## Mg5SSeTe3 (space group R3m), +2.4% uniaxial strain along [1-100], other dimensions held
DFT-HSE06 results
computed smallest direct gap: 2.436 eV
energy relative to the unstrained cell: 3.386 meV/atom
uniaxial stress, positive in tension: 1.528 GPa

## Sn$_{2}$TiS$_{6}$ (space group R$\bar{3}$)
HSE06+D3(BJ) results
computed smallest direct gap: 1.269 eV

## InSiO$_{3}$ (space group P$\bar{3}$1m), -3% uniaxial strain along [1-100], other dimensions held
DFT-HSE06 results
computed smallest direct gap: 3.848 eV
hole mass (harmonic mean over directions): 0.943 m_e
energy relative to the unstrained cell: 10.68 meV/atom
uniaxial stress, positive in tension: -8.295 GPa

## AlScCs$_{2}$F$_{4}$Cl$_{4}$ (space group I4/mmm)
SG4 results
computed smallest direct gap: 4.467 eV